Computed values

Ni3Pt2Ga10 intermetallic in P4/mbm by DFT (r2SCAN) (remark: with spin-orbit coupling) → energy above competing phases 41 meV/atom
vanadium oxide V2O5 in P4/n by r²SCAN+U → energy above competing phases -61 meV/atom
Na4Sn3GeP4 in P3m1 by r²SCAN+rVV10 → energy above competing phases 20 meV/atom
Ir5Pt6Cu4 intermetallic in P-3m1 by DFT (r2SCAN) → energy above competing phases 38 meV/atom, cohesive energy 5.74 eV/atom, states at Fermi level 0.68 per eV per atom